crystal & case & theory & remark & average length of the bonds to neodymium [Å] & length of the shortest bond to any neodymium atom [Å] & ECN of Nd & maximum neodymium offset with respect to its site in the ideal structure [Å] & average length of the bonds to strontium [Å] & length of the shortest bond to any strontium atom [Å] \\
\hline
perovskite SrTiO3:Nd,Al (2 Nd_Sr + 2 Al_Ti per 8 f.u.) & SG Cm, 1 SQS cell, unstressed & r2SCAN+rVV10 & not checked against measurements & 2.599 & 2.455 & 10.3 & 0.19 & 2.697 & 2.509 \\